Simulation summary

θ-aluminium oxide, (001)-oriented surface, 5.5 Å thin film by PBE+D3(BJ) → EA 3.7 eV [lab value: Al2O3 (phase not stated): electron affinity = 1.92 eV]
zincblende Sn0.5Ge0.5, (110)-oriented surface, 6.5 Å layer with hydrogen surface passivation by PBE → EA 3.4 eV